First-principles data

When a surface O atom (bonded to 3 Zr, and to Si of the adsorbate; 0.9 Å below the adsorbate-free surface's top heavy atom) beside intact adsorbed Si2H6 on (-111)-oriented monoclinic ZrO2 after surface hydroxylation (4.5 × 10¹⁴ OH/cm² in bridging sites) (coverage 0.75 per nm²) is calculated with r2SCAN+rVV10 (remark: a bond of the surface opens), the O-Zr bond length (min) is 2.23 angstrom, the longest O–Zr bond length is 2.33 angstrom and the length of the O-Si bond to the adsorbed species is 1.88 angstrom.